Crystal & System & Method & Remark & Result \\
\hline
an antiparallel bilayer of MgCl2 on ZrS2 with its upper layer shifted 1/6 of the cell's long diagonal from AbC CbA stacking & sites lettered from the bottom, anions in capitals, strained to a common lattice, AbC AcB is at 1/3 & r²SCAN+rVV10 & not checked against measurements & relative energy ΔE (reference: AbC AcB stacking) 36.03 meV per unit cell; interlayer separation measured between the facing planes of atoms 3.423 angstrom; ΔV (top vacuum − bottom vacuum) 90.5 mV \\
bilayer of BiTeI (Te-Bi-I from the bottom) in AbC CbA stacking & stacking written from the bottom layer up, anion sites capitalized & rev-vdW-DF2 & not checked against measurements; sensitive to the choice of valence shells & relative energy ΔE (reference: AbC AcB stacking) 91.58 meV per unit cell; interlayer separation measured between the facing planes of atoms 3.981 angstrom \\
upper-layer-shifted SnSSe/PtSe$_2$ bilayer, 5/12 of the long diagonal from AbC CbA, with SnSSe on top ordered S-Sn-Se from the bottom & site labels read bottom to top with capitals for anions, layers strained to one common lattice, AbC AcB stacking at 1/3 & r²SCAN+rVV10 & not checked against measurements & relative energy ΔE (reference: AbC AcB stacking) 8.48 meV per unit cell; interlayer separation measured between the facing planes of atoms 3.133 angstrom; ΔV (top vacuum − bottom vacuum) 396.0 mV \\
antiparallel bilayer of MgBr2 on ZrSe2 with its upper layer shifted 5/12 of the cell's long diagonal from AbC CbA stacking & site labels read bottom to top with capitals for anions, layers strained to one common lattice, AbC AcB stacking at 1/3 & r²SCAN+rVV10 & not checked against measurements & relative energy ΔE (reference: AbC AcB stacking) 8.18 meV per unit cell; interlayer separation measured between the facing planes of atoms 3.297 angstrom; ΔV (top vacuum − bottom vacuum) 114.9 mV \\
bilayer of ZrSSe (Se-Zr-S from the bottom) on ZrSSe (S-Zr-Se from the bottom) in AbC CbA stacking & stacking written from the bottom layer up, anion sites capitalized & r²SCAN+rVV10 & not checked against measurements & relative energy ΔE (reference: AbC AcB stacking) 69.60 meV per unit cell; interlayer separation measured between the facing planes of atoms 3.716 angstrom \\
upper-layer-shifted SnSSe/HfSe$_2$ bilayer, 7/12 of the long diagonal from AbC CbA, with SnSSe on top ordered Se-Sn-S from the bottom & site labels read bottom to top with capitals for anions, layers strained to one common lattice, AbC AcB stacking at 1/3 & r²SCAN+rVV10 & not checked against measurements & relative energy ΔE (reference: AbC AcB stacking) 17.22 meV per unit cell; interlayer separation measured between the facing planes of atoms 3.278 angstrom; ΔV (top vacuum − bottom vacuum) -327.2 mV \\
PtSSe (Se/Pt/S, bottom to top) atop monolayer ZrS$_2$, AbC BaC stacking & bottom-up stacking notation, uppercase anions, strained into a commensurate 1×1 cell & r²SCAN+rVV10 & not checked against measurements & relative energy ΔE (reference: AbC AcB stacking) 17.33 meV per unit cell; interlayer separation measured between the facing planes of atoms 3.151 angstrom; ΔV (top vacuum − bottom vacuum) -795.5 mV; interlayer C-mode frequency (rigid-layer approximation) 13.0 cm^-1; ω$_{LBM}$ (rigid layers) 31.0 cm^-1; net electron gain of the top layer from the bottom layer 1.34 ×10¹² cm⁻² \\
upper-layer-shifted SnSSe/ZrS$_2$ bilayer, 1/6 of the long diagonal from AbC CbA, with SnSSe on top ordered S-Sn-Se from the bottom & site labels read bottom to top with capitals for anions, layers strained to one common lattice, AbC AcB stacking at 1/3 & r²SCAN+rVV10 & not checked against measurements & relative energy ΔE (reference: AbC AcB stacking) 47.34 meV per unit cell; interlayer separation measured between the facing planes of atoms 3.385 angstrom; ΔV (top vacuum − bottom vacuum) 366.3 mV \\
ZrSSe (S-Zr-Se from the bottom) on PtSe$_2$ bilayer in AbC CbA stacking & bottom-up stacking notation, uppercase anions, strained into a commensurate 1×1 cell & r²SCAN+rVV10 & not checked against measurements & relative energy ΔE (reference: AbC AcB stacking) 61.92 meV per unit cell; interlayer separation measured between the facing planes of atoms 3.651 angstrom; ΔV (top vacuum − bottom vacuum) -215.1 mV \\
ZrSSe over ZrSe$_2$ (S, Zr and Se planes from the bottom up) at the AbC AcB/AbC BaC midpoint stacking & bottom-up stacking notation, uppercase anions, strained into a commensurate 1×1 cell & HSE06-D3(BJ) on r²SCAN+rVV10 geometries & not checked against measurements; sensitive to the layer spacing, which this method didn't relax & relative energy ΔE (reference: AbC AcB stacking) 20.81 meV per unit cell \\